{"compound": "MgPb3S3Se", "space_group": "R3m", "system": "+3% biaxial strain parallel to (0001)", "method": "revPBE0", "calculated band gap [eV]": 1.71}
{"compound": "VCr2", "space_group": "P2_1/m", "system": "in the VMo2 lattice", "method": "DFT-LDA", "calculated band gap [eV]": 0.00}
{"compound": "RhCo4Ga5", "space_group": "P4/mmm", "system": "+1% [001] uniaxial strain", "method": "BEEF-vdW", "calculated band gap [eV]": 0.00}
{"compound": "fcc Ar", "space_group": "Fm-3m", "method": "HSE06+D3", "calculated band gap [eV]": 10.20, "experiment": "band gap 14.2 eV (fcc)"}